| Formula | Symmetry | System | Functional | Remark | Result | lab value |
|---|---|---|---|---|---|---|
| Y8Pt8O27 | Pmm2, no. 25 | - | r²SCAN | - | enthalpy of formation -2.23 eV/atom | - |
| LuCuO3 | Pnma, no. 62 | - | r2SCAN+U | - | enthalpy of formation -2.26 eV/atom | - |
| LiPd3H4 | Pm-3m | - | r²SCAN | - | K0 152 GPa | - |
| Hf9Ti2Sn5O32 | P2, no. 3 | - | r2SCAN, of the electrons alone, at long wavelengths | - | RI 2.127; double refraction 0.077 | - |
| B3AsSe2 | P63mc, no. 186 | - | r2SCAN+rVV10 | - | calculated electronic band gap 1.21 eV | - |
| TiSnO3 | I4/m, no. 87 | - | r²SCAN | - | mass density 4.95 g/cm3; energy relative to competing phases 51 meV per atom; E_coh 5.80 eV/atom | - |
| MgZnTeSe | R3m, no. 160 | - | r2SCAN+rVV10 | - | κ_lat along the a axis at 300 K from the phonon Boltzmann equation in r2SCAN 15.03 W/m·K; κL along b at 300 K (r2SCAN, phonon BTE) 15.03 W/m·K; phonon thermal conductivity along the c axis at 300 K from r2SCAN Boltzmann transport calculations 11.01 W/m·K; thermal-conductivity-weighted median phonon mean free path at 300 K from r2SCAN BTE calculations 111.3 nm; isotopically pure average lattice thermal conductivity at 300 K (r2SCAN, BTE) 14.35 W/m·K; four-phonon (4ph) share of scattering among the phonons responsible for heat transport at 300 K from the Peierls–Boltzmann equation in r2SCAN 15.4 % | - |
| Tc2GaAlSi2(110) slab | P4mm, no. 99 | - | r²SCAN | - | vacuum work function 4.28 eV | - |
| osarsite (OsAsS) | - | temperature: 800 | Boltzmann equation in r2SCAN+rVV10 | - | average lattice thermal conductivity at 800 K from the Boltzmann transport equation with r2SCAN 13.63 W/m·K; smallest principal value of the lattice thermal conductivity tensor at 800 K from the Boltzmann transport equation with r²SCAN 12.36 W/m·K; lattice thermal conductivity anisotropy ratio κ_max/κ_min at 800 K (BTE, r2SCAN) 1.26; mean relative spectral width of the phonon modes at 800 K from Boltzmann transport theory at the r²SCAN level 0.94 %; fraction of the phonon thermal conductivity carried by interband tunneling at 800 K (r2SCAN BTE) 1.46 % | - |
| SnBi8Se | R-3m | - | r2SCAN+rVV10 | - | shear modulus 29 GPa; Young's modulus 73 GPa | - |
| MgMoOs2 | Fm-3m, no. 225 | - | r2SCAN+rVV10 | - | magnetization M 0.00 μ_B/atom | - |
| Sn7Te2Cl10 | P1, no. 1 | - | r2SCAN+rVV10 | - | magnetization M 0.00 μ_B/atom | - |
| LaNiGe3 | I4mm | - | PBEsol | - | magnetization M 0.00 μ_B/atom | - |
| HfSn2Se4 | Pbam, no. 55 | - | HSE06 | - | calculated lowest direct bandgap 1.29 eV | - |
| KCdP3(102) slab | P212121, no. 19 | - | r²SCAN | - | specific surface energy 0.39 J m-2 | - |
| AlBO3 | P21/c, no. 14 | - | r2SCAN with the gap of HSE06, with independent particles | - | highest principal refractive index n_max (λ → ∞) 1.71; E0 (Wemple-DiDomenico model) 16.2 eV | - |
| ordered LuI0.5Br2.5 | F222, no. 22 | - | r²SCAN | - | shear modulus 3 GPa; Young's modulus 8 GPa | - |
| Li2Ga3AlAs2Te4 | P-4m2 | - | r2SCAN+rVV10 | - | K0 42 GPa | - |
| Bi2SbAsO8 | P-1, no. 2 | - | r2SCAN+rVV10 | - | enthalpy of formation -1.48 eV/atom | - |
| Mg7Sn2Sb2 | Fd-3m, no. 227 | - | r2SCAN+rVV10 | - | shear modulus 31 GPa; Young's modulus 76 GPa | - |
| LaGaN2 | P21/c | - | the Wannier-Mott model (on r2SCAN's masses and permittivity) | by the Wannier-Mott model | calculated binding energy of the exciton associated with the optical gap 0.15 eV | - |
| Mn2Co4InSn | R-3m | (10-11) surface | r²SCAN | - | vacuum work function 4.18 eV | - |
| HgSi2O5 | P4/ncc | - | r²SCAN | - | mass density 4.05 g/cm3; energy relative to competing phases 74 meV per atom; E_coh 5.29 eV/atom | - |
| Tm2Mo2O7 | Cmc21, no. 36 | - | r2SCAN+U | - | K0 125 GPa | - |
| Os4AlSi3 | Im-3m, no. 229 | - | PBEsol | - | shear modulus 132 GPa; Young's modulus 344 GPa | - |
| WO3 | P6cc, no. 184 | - | HSE06 | - | calculated electronic band gap 3.12 eV | WO3 (P21/c): band gap 2.8 eV (approximate) |
| PdPtSe2 | Pmmm, no. 47 | temperature: 300, grain: 50 | Boltzmann equation in PET-MAD, on a structure that the potential relaxed and DFT didn't | - | κl,avg (grain size 50 nm, 300 K, MLIP-BTE) 8.60 W/m·K | - |
| ordered K0.75Li0.25Br | R-3c, no. 167 | - | r2SCAN+rVV10 | - | shear modulus 9 GPa; Young's modulus 23 GPa | - |
| NaZnMoO4(OH) | Pnma, no. 62 | (210) face | r2SCAN+rVV10 | - | specific surface energy 0.65 J m-2 | - |
| MgGe2P2Cl2(01-18) slab | R-3m, no. 166 | - | r2SCAN+rVV10 | may be polar | specific surface energy 0.56 J m-2 | - |
| TiSCl | Pmmn, no. 59 | - | r2SCAN+rVV10 | - | integrated solar absorptance A_sol of an optically flat surface 68 %; light transmittance τv of a layer of thickness 10 nm under daylight illumination 73 %; localized surface plasmon resonance quality factor −ε1/ε2 at 633 nm 0.00; R(633 nm) 15 % | - |
| Ba3Ta6Si4O26 | P-62m | - | Meep, on r2SCAN with the gap of HSE06 | - | ER of the wire-grid polarizer (WGP) at 193 nm 28.2 dB; optical transmission through the wire-grid polarizer (WGP) at 193 nm 30 % | - |